Calculations on ZrPd2Au6 (space group C2/m) with r²SCAN yield a reflectivity for light of wavelength 450 nm of 58 %, a reflectivity for light of wavelength 550 nm of 54 %, a reflectivity for light of wavelength 633 nm of 53 % and a reflectivity for light of wavelength 650 nm of 53 %.
Calculations on YPdAuSn (space group F-43m) with r²SCAN yield a L* of 81, an a* value of 8, a CIE b* of 20 and a metric chroma C*ab of 21.
Calculations on Li2Ca3Br8 (space group Cmce) with r2SCAN+rVV10 yield a me* along a of 0.79 m0, an electron effective mass along the b axis of 1.2 m0 and a c-axis electron effective mass of 1.6 m0.
With r²SCAN, we obtain for Y2Hf3Zn2 (space group R3m) a L* of 78, an a* value of 1, a CIE b* of -1 and a metric chroma C*ab of 1.
With r2SCAN+rVV10, we obtain for BaHf4Se8 (space group R-3m) a formation energy from the elements of -1.65 eV/atom.
Calculations on FeNi2Rh5 (space group I4/mmm) with r²SCAN yield an average atomic basin volume of iron from Bader analysis of 9.8 Å3, an average atomic basin volume of nickel from Bader analysis of 10.5 Å3 and an average atomic basin volume of rhodium from Bader analysis of 14.5 Å3.
With r²SCAN, we obtain for Ni3GaSn5 (space group C2/m) a Sn 5s orbital occupancy per atom of 1.6, a centre of gravity of the occupied Sn 5s states with respect to the Fermi energy of -7.38 eV, a Sn 5p orbital occupancy per atom of 2.5 and a centre of gravity of the occupied Sn 5p states with respect to the Fermi energy of -3.32 eV.
With r²SCAN, we obtain for Mg5InGa6 (space group Immm) a distance between the nearest magnesium and gallium atoms of 2.91 Å and a distance between the nearest magnesium and indium atoms of 2.99 Å.